| Compound | Symmetry | Case | Theory | Remark | Result |
|---|---|---|---|---|---|
| HfZrSe₄ | - | freestanding sheet | DFT-PBE | doubtful | conduction-band effective mass 0.29 m₀ |
| B2NP | Ima2 | - | PET-MAD-S 1.6 (machine-learned potential) | - | bulk elastic modulus 225 GPa |
| Cs₄SnTeS₃ | Imm2, #44 | Cm order with 33% unlike pairs | HSEsol | doubtful: it includes the strain energy of another functional's geometry | relative energy E_rel (reference: R3m ordering) -3.969 meV/atom |
| LaAu₂Si₂ | I4/mmm, #139 | -0.5% biaxial strain in the (001) plane | MS2 | - | N(E) within ~0.2 eV of EF 0.260 states/eV per atom |